stishovite (SiO2) (P42/mnm), element: Si, hole: whole; r2SCAN; distance of the first peak above the first inflection 0.6 eV